Calculated properties

Crystal & Symmetry & System & Theory & Remark & Result & observed \\
\hline
cubic Mn4N (manganese nitride) & Pm-3m, no. 221 & [111] axis strained uniaxially by -1.6% & PBEsol+DMFT & - & largest lasting moment of a d shell in the paramagnet 2.962 μB; largest instantaneous moment of a d shell 3.331 μB & - \\
orthorhombic SrMoO3 (strontium molybdenum oxide) & Imma, no. 74 & -1.6% equibiaxial strain in (001) & EV93 & - & density of states within about 0.4 eV of the Fermi level 0.394 states/eV per atom & - \\
trigonal Rh-Ni-Cu compound Rh4NiCu & P3m1, no. 156 & [0001] axis strained uniaxially by -2.4% & PET-OMat-S (machine-learned potential) & - & energy relative to the unstrained cell 6.580 meV/atom; uniaxial stress, positive in tension -6.552 GPa & - \\
tetragonal AlPd6Te (aluminum palladium telluride) & P4/mmm, no. 123 & - & PBEsol & - & lowest optical phonon at the zone centre (negative if imaginary) 60.28 cm⁻¹ & - \\
cubic W-Ta-Mo compound W4Ta3Mo9 & Pm-3m, no. 221 & +2.4% equibiaxial strain in (110) & r²SCAN & - & volume 17 Å³ per atom & - \\
cubic Ta-Ru-Fe-Al compound TaRuFeAl & F-43m, no. 216 & - & r²SCAN & - & formation energy -0.5 eV per atom & - \\
orthorhombic Co-Au-Al compound Co2AuAl4 & Imm2, no. 44 & - & MACE-MPA-0 (machine-learned potential) & doubtful: it relaxed to a cell whose proportions differ from the given one's by over 8% & bulk modulus 122 GPa & - \\
cubic Mn3Si (manganese silicide) & Pm-3n, no. 223 & - & PBEsol+SOC & - & density of states within about 0.2 eV of the Fermi level 1.397 states/eV per atom; largest spin moment on one atom 0.553 μB; largest orbital moment on one atom, in size 0.009 μB & Mn3Si (Heusler type, Fm-3m): ordered moment 0.2 μB (for Mn, Mn II site, approximate) \\
orthorhombic GeO3Ti & Amm2, no. 38 & - & PBEsol & - & lowest optical phonon at the zone centre (negative if imaginary) -175.3 cm⁻¹; mean electronic relative permittivity 6.840; long-wavelength refractive index (mean over directions) 2.615 & - \\
cubic AlF6K3 & - & -2% equibiaxial strain in (001) & evGW@r2SCAN & - & theoretical smallest direct gap 12.02 eV & - \\
orthorhombic Cu2PbSiTe4 & I222, no. 23 & constrained to the BaCu2SiTe4 lattice & HSE06 & - & onset of strong absorption (10 per μm) 2.018 eV; reflectance at 589 nm 39.74 %; refractive index at 589 nm 4.305; extinction coefficient at 589 nm 0.656; refractive index at 193 nm 1.403; extinction coefficient at 193 nm 1.995 & - \\
rhombohedral TiZrSnS6 (titanium zirconium tin sulfide) & R-3, no. 148 & R-3-ordered, unlike-pair fraction 100% & HLE17 & - & theoretical band gap 0.6 eV & - \\
trigonal MgCd2Zn3S6 (magnesium cadmium zinc sulfide) & P3m1, no. 156 & +1% equibiaxial strain in (11-20) & GW (G₀W₀@PBE) & - & theoretical band gap 2.4 eV & - \\
Au8Zn3 & C2/m & - & PBEsol & without LO-TO splitting & highest zone-center phonon frequency 158 cm⁻¹ & - \\
trigonal Zr2TiVS8 (zirconium titanium vanadium sulfide) & P-3m1, no. 164 & - & r2SCAN+D3(BJ) & - & lattice constant a 3.520 Å; lattice constant c 22.87 Å; density 3.639 g/cm³; mean distance to the nearest neighbour 2.481 Å & - \\
trigonal Sn3Pb2Si3 (tin lead silicide) & P3m1, no. 156 & at 4 gigapascals & PBEsol+D3 & - & volume 28 Å³ per atom & - \\
orthorhombic ScSi2 (scandium silicide) & Cmcm, no. 63 & - & PBEsol & - & elastic Debye temperature 630.0 K & - \\
rhombohedral AlGaHfMgO6 & R3, no. 146 & - & r²SCAN & - & mean electron effective mass 0.42 electron masses & - \\
triclinic Cr4P7Sb & P1, no. 1 & at 10 gigapascals & PBEsol+DMFT & - & largest lasting moment of a d shell in the paramagnet 0.190 μB; largest instantaneous moment of a d shell 1.856 μB; mass enhancement of the quasiparticles 1.174 & - \\
trigonal Sc3TiSn2N2 (scandium titanium tin nitride) & P3m1, no. 156 & +1.6% equibiaxial strain in (0001) & r²SCAN & - & volume 17 Å³ per atom & - \\
monoclinic Rh-Ni-Ag compound Rh2NiAg3 & C2/m, no. 12 & - & PBEsol & - & density of states within about 0.2 eV of the Fermi level 1.335 states/eV per atom; spin polarisation near the Fermi level -19.15 %; largest spin moment on one atom 0.244 μB & - \\
trigonal V-Co compound V2Co & P-3m1, no. 164 & - & PBEsol & - & volume 12 Å³ per atom & - \\
hexagonal C2InOTi4 & P-6m2, no. 187 & - & r²SCAN & - & formation energy -1.4 eV per atom & - \\
B2 MnRh & - & - & MGGAC & - & net magnetic moment 2.2 μB per atom & - \\